Simulation summary

[transition-state theory on HSE06-D3(BJ)//r2SCAN+rVV10] OH-terminated amorphous SiO2 (4.1 OH nm⁻²), reaction O-H* + RuO4 → O-RuO3(OH)* at a full inhibitor layer of butyl(dimethylamino)dimethylsilane (bound by SiMe2(nBu)(NMe2) + H* → SiC6H15* + C2H7N; 2.1 per nm²), less one molecule per cell,, 1.45 nm² cell, gas at 10 Pa (remark: not checked against measurements; one patch of a glass that a learned potential made; the slab has a lower form; with estimated vibrations): decadic logarithm of the rate coefficient in s⁻¹ for reaction out of the adsorbed state at 250 °C = -3.9
[rev-vdW-DF2] reaction Ir(acac)2* + O* → Ir(acac)* + CH3C(O)2CHC(CH3)O* on Ir(111), acac: acetylacetonate (remark: this method puts whole depositions too far uphill): ΔE_rxn (species adsorbed separately) = -0.01 eV